Calculated properties

DFT (r2SCAN) gives hexagonal Mg2NbB6 [P6/mmm, No. 191] a density ρ of 4.09 g cm⁻³, a formation energy with respect to competing phases of -12 meV per atom, a cohesive energy of the solid of 5.64 eV/atom and an electronic density of states at the Fermi level N(E_F) of 0.16 per eV per atom.
DFT (r2SCAN) gives tetragonal LiCdIn2 [P4/mmm, No. 123] a density ρ of 6.66 g cm⁻³, a formation energy with respect to competing phases of 14 meV per atom, a cohesive energy of the solid of 2.05 eV/atom and an electronic density of states at the Fermi level N(E_F) of 0.33 per eV per atom.